Simulation summary

Compound & Space group & Functional & Result \\
\hline
Nb5B6 & Cmmm & r2SCAN & DOS at EF 0.27 per eV per atom \\
RbMnOSe & Pmmn & r2SCAN & distance between the nearest manganese and oxygen atoms 2.08 Å; distance between the nearest manganese and selenium atoms 2.66 Å; distance between the nearest rubidium and oxygen atoms 2.85 Å; distance between the nearest rubidium and selenium atoms 3.26 Å \\
TlIF6 & R-3m & r2SCAN & computed band gap Eg 3.72 eV \\
Na4DyEr3Se8 & R-3m & r²SCAN+rVV10 & energy spacing of the two uppermost valence bands 0.00 eV \\